Simulation summary

r²SCAN gives Zn incorporated on the Cu sublattice (next to 8 Cu and 4 Rh) in triclinic Rh$_2$Cu$_5$ (space group P$\bar{1}$, no. 2) (1-in-20 replacement) a cell parameter a of 4.449 Å, a cell length b of 6.159 Å, a c of 6.766 Å, a doped-site bond distance d$_{avg}$, averaged over the 12 nearest neighbours of 2.598 Å and a volumetric strain based on volume per atom of 0.440 %.